Computed values

[kinetic Monte Carlo on BEEF-vdW (VASP)] O/Co(0001) after exposure to 1.6 L of O2 at 300 K: oxygen surface coverage = 0.30 ML